DFT results

| formula | space group | system | method | volume [A^3/atom] |
|---|---|---|---|---|
| Fe2CoGe | P4/mmm | +1% biaxial strain in the (100) plane | HSE | 13 |
| HgNO₂ | P2₁/c, monoclinic | at 3 GPa | PET-MAD-S 1.6+D3(BJ) (machine-learned potential) | 14 |